Crystal	Symmetry	Case	Method	Remark	Result
formation of CH₃CH₂O* and H* from CH₃CH₂OH* on the Rh(111) slab with Cp preadsorbed at a surface density of 1.9 nm⁻²	-	1.57 nm² cell	harmonic transition-state theory on RPBE//rev-vdW-DF2	the reactant is unbound in this method, so this means little	log10 of the forward rate constant in s⁻¹ (200 °C) 5.7; log10 of the forward rate constant in s⁻¹ (300 °C) 6.9; log10 of the forward rate constant in s⁻¹ (400 °C) 7.7
monoclinic zirconia	P2₁/c	gallium at the zirconium position, net spin 2 μB at charge +1 and 1 μB at charge 0, in a metastable form at charge 0	DFT-r2SCAN	the same atoms are lower as another defect; the host also self-traps holes; from an extrapolated curve; such barriers missed their lab check, and real ones can be far lower	classical capture barrier from the configuration-coordinate curves (hole capture at charge 0) 0.21 eV; Marcus capture barrier (hole capture at charge 0) 0.22 eV